{"formula": "SrSn2Ge2", "case": "(11-20)-oriented film, approximately 10 Å thick, indexed in the ordered unit cell, with Al on the outermost Sn sites", "xc": "PBEsol", "workfunction [eV]": 3.42}
{"formula": "V6Au", "case": "(10-10)-oriented film, parent-cubic {541} orientation, thickness of about 10 Å, with replacement of the outermost vanadium by niobium", "xc": "PBEsol", "workfunction [eV]": 4.24}
{"formula": "trigonal Y2HfN3(11-20)", "sg": "P-3m1, trigonal", "case": "10.0 Å thick", "xc": "PBEsol", "workfunction [eV]": 2.64}
{"formula": "tetragonal TaMo(1 1 0)", "sg": "P4mm, tetragonal", "case": "6.8 Å thick", "xc": "r2SCAN+SOC", "workfunction [eV]": 4.69}
{"formula": "monoclinic Sc3TeSe(0 1 0)", "sg": "P21/m, monoclinic", "case": "5.8 Å thick", "xc": "PBEsol", "remark": "doubtful: the cell's symmetry or starting geometry may have kept it from a lower structure", "workfunction [eV]": 3.29}
{"formula": "RhCu5Al6", "sg": "Cmmm", "case": "(010) surface, 18.9 Å film", "xc": "HSE06", "workfunction [eV]": 4.71}
{"formula": "tetragonal MgLa2Zn(1 1 0)", "sg": "P4/mmm, tetragonal", "case": "8.0 Å thick", "xc": "r2SCAN+SOC", "workfunction [eV]": 3.14}
{"formula": "tetragonal Nb4CrN5(1 0 0)", "sg": "I4/m, tetragonal", "case": "3.4 Å thick", "xc": "PBEsol", "workfunction [eV]": 3.13}
{"formula": "rhombohedral PdNi2Sn4(0001)", "sg": "R-3m, rhombohedral", "case": "8.9 Å thick", "xc": "HSE06", "workfunction [eV]": 3.86}
{"formula": "tetragonal Sc4Zn(1 0 1)", "sg": "I4/mmm, tetragonal", "case": "9.6 Å thick", "xc": "HSE12", "workfunction [eV]": 3.02}
{"formula": "Ti3AgTe6", "sg": "R-3", "case": "(10-10) surface, 7.6 Å film", "xc": "HSE12s", "workfunction [eV]": 4.76}
{"formula": "tetragonal MnPd4Cu4(1 1 0)", "sg": "I4/mmm, tetragonal", "case": "11.1 Å thick", "xc": "PBEsol", "workfunction [eV]": 4.96}
{"formula": "MoSi2-type Au2Al(1 0 1)", "case": "9.3 Å thick", "xc": "PBEsol", "workfunction [eV]": 4.75}
{"formula": "tetragonal LaPdAgSn2(1 0 0)", "sg": "P4/nmm, tetragonal", "case": "9.1 Å thick", "xc": "HISS", "workfunction [eV]": 4.20}
{"formula": "Y5AsSb4", "sg": "I4/mmm", "case": "(100) surface, 6.4 Å film", "xc": "r2SCAN", "workfunction [eV]": 3.95}
{"formula": "Nb3Al2", "sg": "P4/mbm", "case": "(100) surface, 7.0 Å film", "xc": "r2SCAN+SOC", "workfunction [eV]": 4.18}
{"formula": "monoclinic Ti2Mo3Si4(0 1 0)", "sg": "P21/c, monoclinic", "case": "13.2 Å thick", "xc": "r2SCAN", "workfunction [eV]": 4.02}
{"formula": "Co2PtSi2", "case": "(100)-oriented film, approximately 13 Å thick, indexed in the ordered unit cell, with Ir on the outermost Co sites", "xc": "r2SCAN", "workfunction [eV]": 4.90}
{"formula": "monoclinic SrCuMnTe3(0 0 1)", "sg": "P21/m, monoclinic", "case": "9.0 Å thick", "xc": "r2SCAN", "workfunction [eV]": 5.20}
{"formula": "LuCd", "case": "(110)-oriented film, ca. 13 Å thick, outermost cadmium exchanged for mercury", "xc": "r2SCAN", "workfunction [eV]": 3.79}
{"formula": "Pd3Ni3Ge2Si", "sg": "P-62m", "case": "(10-10) surface, 16.1 Å film", "xc": "PBEsol", "workfunction [eV]": 4.74}
{"formula": "hexagonal ZrAuIn(10-10)", "sg": "P-62m, hexagonal", "case": "12.4 Å thick", "xc": "PBEsol", "workfunction [eV]": 4.04}
{"formula": "tetragonal InGaTe2(1 0 1)", "sg": "I4/mcm, tetragonal", "case": "13.0 Å thick", "xc": "LDA", "workfunction [eV]": 4.29}
{"formula": "orthorhombic Mg2LaPt(0 1 0)", "sg": "Cmcm, orthorhombic", "case": "10.3 Å thick", "xc": "HSE06", "workfunction [eV]": 2.67}